{"compound": "Ba2SiTe4", "space_group": "P2_1/m", "method": "r2SCAN+rVV10", "distance to the next valence band [eV]": 0.15}
{"compound": "ordered ScGa0.5Al1.5", "space_group": "Fmmm", "method": "r2SCAN meta-GGA", "electrons per atom (filled shells, Al 3p)": 2.3, "band centre from the Fermi level (filled shells, Al 3p) [eV]": -3.34}
{"compound": "Ba3Sr3As4P2", "space_group": "P-62m", "method": "r2SCAN+rVV10", "elastic constant (C11) [GPa]": 70.1, "elastic constant (C12) [GPa]": 32.7, "elastic constant (C13) [GPa]": 26.4, "elastic constant (C33) [GPa]": 68.6, "elastic constant (C44) [GPa]": 24.7}
{"compound": "C6H4Br2S3", "space_group": "P2_1/c", "method": "r2SCAN+rVV10 shifted to the HSE06 gap", "refractive index at long wavelengths": 1.96, "electronic permittivity": 3.84, "refractive index at 589 nm": 2.03, "birefringence at long wavelengths": 0.195, "birefringence at 589 nm": 0.225, "Abbe number": 19}